| formula | system | theory | isotropic ¹⁷O hyperfine coupling a [MHz] | axial ¹⁷O hyperfine coupling b (A∥ = a + 2b) [MHz] | quadrupole coupling eQVzz/h of ¹⁷O [MHz] | net spin on the atom (in its Voronoi cell) [electrons] |
|---|---|---|---|---|---|---|
| baddeleyite-type hafnium(IV) oxide | Ni$_\text{i}$, charge +1, spin 1/2, about Ci symmetry, nucleus: O with 1 Ni at 1.99 Å and 3 Hf at 2.11 to 2.16 Å, 1.99 Å from the atom with the most spin, mean of 2 alike | PBEsol on HSE06 geometries | -33.8 | -9.76 | 2.21 | 0.055 |